First-principles data

Formula  Space group  Functional  Permittivity at 633 nm (ε1)  Permittivity at 633 nm (ε2)
tetragonal YPt3Sb  I4mm  r2SCAN  0.96  21